{"formula": "intermetallic Fe₂PtPdNi₂(101)", "sg": "No. 123", "case": "film thickness 7.7 Å", "xc": "HSE12s", "remark": "doubtful: the run may have ended in a false, metastable or unconverged electronic or spin state", "total magnetic moment per atom [μB/atom]": 1.59}
{"formula": "CrVGe₂O₈", "sg": "No. 44", "xc": "DFT (r2SCAN)", "total magnetic moment per atom [μB/atom]": 0.25}
{"formula": "intermetallic WRh₂Co", "case": "(100) surface slab, ~8 Å thick ({0001} of the parent hexagonal lattice), outermost Co replaced by Ir", "xc": "DFT (r2SCAN)", "total magnetic moment per atom [μB/atom]": 0.25}
{"formula": "intermetallic Np₂Pt₂In(100)", "sg": "No. 127", "case": "film thickness 3.8 Å", "xc": "DFT-PBEsol", "total magnetic moment per atom [μB/atom]": 1.70}
{"formula": "intermetallic RhPtNiGa(110)", "sg": "No. 216", "case": "film thickness 8.4 Å", "xc": "DFT (r2SCAN)", "total magnetic moment per atom [μB/atom]": 0.39}
{"formula": "FeCuSr₂O₃S", "sg": "No. 129", "xc": "DFT-PBEsol", "remark": "doubtful: a reported test of magnetic order or of stability may not show what is said of it", "total magnetic moment per atom [μB/atom]": 0.53}
{"formula": "BaIrPdO₆ (barium iridium palladium oxide)", "sg": "No. 149", "case": "(11-20) slab, film thickness 5.2 Å", "xc": "hybrid DFT (HSE06)", "total magnetic moment per atom [μB/atom]": 0.11}
{"formula": "intermetallic AlNi₆Cu", "sg": "No. 123", "xc": "HISS", "total magnetic moment per atom [μB/atom]": 0.42}
{"formula": "intermetallic Hf₃FeRh₂(101)", "sg": "No. 123", "case": "film thickness 11.9 Å", "xc": "DFT (LDA)", "total magnetic moment per atom [μB/atom]": 0.03}
{"formula": "MnCr₃Co₄Ge₄ (manganese chromium cobalt germanide)", "sg": "No. 12", "xc": "DFT (r2SCAN)", "total magnetic moment per atom [μB/atom]": 1.23}
{"formula": "Co₅Si (cobalt silicide)", "sg": "No. 123", "case": "(110) slab, film thickness 9.1 Å", "xc": "DFT-PBEsol", "total magnetic moment per atom [μB/atom]": 1.09}
{"formula": "intermetallic PtNi₂Cu₃(010)", "sg": "No. 8", "case": "film thickness 5.2 Å", "xc": "hybrid DFT (HSE06)", "total magnetic moment per atom [μB/atom]": 0.33}